Calculated properties

PBE run on Al2PAs in R3m, (11-20) surface, 7.9 Å film finished: E_vac − E_VBM = 5.55 eV
PBE run on WSTe, substitutional antimony impurity at the tellurium site in a sheet, Sb doping level: 14.3% (remark: doubtful: the moment doesn't fit the electron count, so bands are partly filled on this k-mesh) finished: computed largest energy gap near the Fermi level = 0.933 eV, computed energy gap between occupied and unoccupied states = 0.000 eV
PET-OMAD-S (machine-learned potential) run on GaSbP6 in R3m finished: C44 = 33.37 GPa, polycrystalline Poisson's ratio ν (Hill average) = 0.243, aggregate compressional wave velocity VP = 4.836 km/s, transverse sound velocity vt of the polycrystalline aggregate = 2.818 km/s, θD^el = 349.8 K
PET-OMat-S+D3(BJ) (machine-learned potential) run on trigonal PdNa₂C₂ in P3̄m1, no. 164, (112̄0) facet, film 8.9 angstroms in thickness finished: surface energy σ = 0.63 J m-2